Simulation summary

Within r2SCAN + spin-orbit coupling, tetragonal CaCl₂ (P4₂/mnm, no. 136) is found to have a valence spin splitting of 0.00 meV, a valence spin splitting coefficient α of 0.00 eV Å, a conduction spin splitting of 0.00 meV and a conduction spin splitting coefficient α of 0.00 eV Å.